Mg2K2Si2O7(10-10) slab (space group P-31m, No. 162), thickness t = 4.4 Å / MACE-MPA-0 (machine-learned potential) / surface energy: 0.76 J/m²
GaZnZr4C2(11-20) slab (space group P-6m2, No. 187), thickness t = 4.9 Å / r²SCAN+SOC (remark: doubtful: it includes the strain energy of another functional's geometry) / surface energy: 2.00 J/m²
Hf2TiSi2 (space group P4/mbm), (101) surface, 11.3 Å film / r2SCAN / surface energy: 2.49 J/m²
SnSrRb2Te4(0 0 1) slab (space group I-42m, No. 121), thickness t = 19.9 Å / PBEsol / surface energy: 0.45 J/m²
TlO4Br(0 0 1) slab (space group Pnma, No. 62), thickness t = 11.4 Å / LDA (remark: doubtful: it includes the strain energy of another functional's geometry) / surface energy: 0.17 J/m²
Y2N(11-20) slab (space group R-3m, No. 166), thickness t = 8.7 Å / r2SCAN / surface energy: 1.38 J/m²
YMg6Ca2(11-20) slab (space group P6/mmm, No. 191), thickness t = 13.6 Å / PBEsol / surface energy: 0.87 J/m²
Bi2SnAu(1 0 0) slab (space group Pmmn, No. 59), thickness t = 5.9 Å / mBEEF (remark: doubtful: it includes the strain energy of another functional's geometry) / surface energy: 0.42 J/m²
PtGeTe(0 0 1) slab (space group P2_13, No. 198), thickness t = 9.4 Å / PBEsol / surface energy: 0.90 J/m²
InZnLaMg(1 1 0) slab (space group F-43m, No. 216), thickness t = 10.2 Å / PBEsol / surface energy: 0.88 J/m²
SnCuAu4Mg2(10-10) slab (space group R-3m, No. 166), thickness t = 5.3 Å / PBEsol / surface energy: 0.86 J/m²
ordered Cd0.2Hg0.4Zn0.4S(11-20) slab (space group R3m, No. 160), thickness t = 6.0 Å / HSE06 / surface energy: 0.31 J/m²
LiRbTeCl6(11-20) slab (space group P312, No. 149), thickness t = 9.9 Å / r2SCAN / surface energy: 0.24 J/m²
IrNaS2(11-20) slab (space group P-3m1, No. 164), thickness t = 9.1 Å / PBEsol / surface energy: 1.24 J/m²
Mn2NbHf(1 1 0) slab (space group Fm-3m, No. 225), thickness t = 8.7 Å / optB88-vdW (remark: doubtful: it includes the strain energy of another functional's geometry) / surface energy: 2.61 J/m²
InAlPSb (space group R3m), (11-20) surface, 4.2 Å film / HSE06 (remark: doubtful: it includes the strain energy of another functional's geometry) / surface energy: 0.32 J/m²